DFT results

WC gives MnGaGe in #129 a DOS near E_F (about ±0.4 eV) of 0.610 states/eV per atom, a spin polarization around the Fermi energy of -33.15 % and a maximum local spin moment of 1.900 Bohr magnetons. Measurements on it find an ordered moment of 1.66 μB (Cu2Sb type, for Mn, M(I) site).

DFT-PBEsol gives Ba-site Cs (Cs_Ba) in Ba4O3 in #215 (1 out of 16) (remark: doubtful: the moment doesn't fit the electron count, so bands are partly filled on this k-mesh) a total magnetization of the cell of 0.782 Bohr magnetons and a maximum local spin moment of 0.016 Bohr magnetons.

DFT (r2SCAN) gives the TaVRuAl (110) surface in #216 (8.7 Å slab) a γ_surf of 2.6 J m⁻².

vdW-DF-cx predicts that Pt-site Co (Co_Pt) in Mg5Rh2Pt in #55 (1 out of 4) (remark: doubtful: it includes the strain energy of another functional's geometry) has a substitutional energy of 2.3 eV.

HISS predicts that the (100) surface of Ta8Pd in I4/mmm (9.6 Å film) has a theoretical electronic band gap of 0.0 eV.

DFT (LDA) gives the (100) surface of WRhPt in I4mm (4.1 Å film) (remark: doubtful: it includes the strain energy of another functional's geometry) a γ_surf of 3.4 J m⁻².

DFT (LDA) gives NbVAu10 in #12 (remark: not the ground state) a theoretical electronic band gap of 0.0 eV.

r²SCAN+SOC predicts that the (11-20) surface of Mg2LaAs2 in P-3m1 (10.9 Å film) has a DOS near E_F (about ±0.2 eV) of 0.394 states/eV per atom.

DFT (r2SCAN) gives a neutral vacant As site (Va_As) (next to 3 Ga and 1 In) in In6GaAs2Sb5 in #8 (42-site supercell) a mean outward NN displacement Δr around the defect of -0.081 Å and a maximum change in position of a host atom of 1.160 Å.

DFT (r2SCAN) gives RhSn4 in #125 a DOS near E_F (about ±0.2 eV) of 0.338 states/eV per atom.

DFT (r2SCAN) gives a neutral vacant Si site (Va_Si) (next to 3 Co, 4 Hf, 1 Si and 1 Zr) in Hf2ZrCo2Si3 in #63 (48-site supercell) a DOS near E_F (about ±0.4 eV) of 0.699 states/eV per atom.

AM05 predicts that a neutral vacant Ti site (Va_Ti) (next to 3 C and 3 O) in Ti4C3O in #166 (32-atom cell, chemical potentials of the pure elements) (remark: doubtful: it includes the strain energy of another functional's geometry) has a defect formation enthalpy ΔH_f of 4.0 eV.

hybrid DFT (HSE06) predicts that a neutral S-on-Te antisite defect (S_Te) (site 1 of 3) in ordered Cd0.25Zn0.75S0.625Te0.375 in #156 (48-site supercell) has a mean outward NN displacement Δr around the defect of -0.226 Å and a maximum change in position of a host atom of 0.237 Å.

DFT-PBEsol gives the Ba2Pt6AlP (11-20) surface in #166 (13.1 Å slab) a workfunction of 4.4 eV.

optPBE-vdW gives the WPt8 (001) surface in #139 (7.8 Å slab) a theoretical electronic band gap of 0.0 eV.

DFT (r2SCAN) predicts that CaCu3PdZn2 in #42 has a density of 7.334 g/cm3, a mean distance to the closest neighbouring atom of 2.538 Å, an a-axis length of 5.003 Å, a unit cell dimension b of 9.278 Å, a c lattice constant of 9.129 Å and an avg. distance from Cu to its 11 NNs of 2.732 Å.

DFT (LDA) gives the AgAlSe2 (10-10) surface in #166 (6.4 Å slab) (remark: doubtful: it includes the strain energy of another functional's geometry) a γ_surf of 0.4 J m⁻².

r²SCAN+SOC predicts that the FrGaP (100) surface in #71 (7.7 Å slab) has an E_vac − E_VBM of 2.6 eV.

DFT-PBEsol predicts that neutral interstitial C (C_i) in Ce2NiGa10 in #139 (26-site supercell) (remark: doubtful) has a spin polarization around the Fermi energy of 20.34 % and a total magnetization of the cell of 0.975 Bohr magnetons.

BEEF-vdW predicts that the Cu3In (100) surface in #139 (5.7 Å slab) (remark: doubtful) has a DOS near E_F (about ±0.2 eV) of 0.333 states/eV per atom.

DFT-PBEsol gives BaInBi4 in F-43m a K_0 of 42 GPa.

DFT-PBEsol gives Nb8Pd in #139 a DOS near E_F (about ±0.4 eV) of 0.917 states/eV per atom.

DFT-PBEsol gives a neutral vacant Cr site (Va_Cr) in NbMoCr4 in #216 (24-site supercell) a DOS near E_F (about ±0.4 eV) of 1.179 states/eV per atom.

DFT (r2SCAN) gives Mg-site Al (Al_Mg) in MgPd2Ga in #225 (1 out of 8) an a-axis length of 6.193 Å, a mean distance between the dopant and its 8 nearest neighbours of 2.598 Å and a ΔV/V (per-atom volumes) of -0.292 %.